Simulation summary

Formula; Symmetry; Theory; Result
tetragonal GaNiZr₄; I422; DFT-r2SCAN; "Im ε_inter at ħω = 3 eV 13; Im ε_inter at ħω = 5 eV 8.8"
trigonal Ba₃Bi₂O₉Th; P-3m1; DFT-r2SCAN; "absorption cross section per particle volume (C_abs/V) for a small sphere immersed in water, 400 to 700 nm 6.3 μm²/μm³; absorption cross section per particle volume (C_abs/V) for a small sphere immersed in water, 700 to 1350 nm 12 μm²/μm³"